Simulation summary

## tetragonal Ba4In2Te2S5 [P4/mbm], (100) facet
r2SCAN+rVV10 results
remark: about 1.3 eV less on a face of like energy
electron affinity (semilocal DFT): 2.70 eV
semilocal IP: 5.09 eV

## elpasolite Cs2NaScF6 [Fm-3m], (111) surface
r2SCAN+rVV10 results
remark: about 1.7 eV more on a face of like energy
electron affinity (semilocal DFT): -0.73 eV
semilocal IP: 6.95 eV